Ba3Fe3NbO14Si2 (space group P321, no. 150) by r2SCAN+U → per-atom electron population of the occupied Si(3p) states 0.9, band center ε_3p − E_VBM of occupied Si states -3.84 eV, per-atom electron population of the occupied O(2p) states 5.2, band center ε_2p − E_VBM of occupied O states -2.24 eV
C12H13ClN2O4 (space group P21, no. 4) by r2SCAN+rVV10 → per-atom electron population of the occupied C(2p) states 2.7, band center ε_2p − E_VBM of occupied C states -5.47 eV, per-atom electron population of the occupied H(1s) states 0.6, band center ε_1s − E_VBM of occupied H states -6.98 eV, per-atom electron population of the occupied O(2p) states 4.8, band center ε_2p − E_VBM of occupied O states -4.04 eV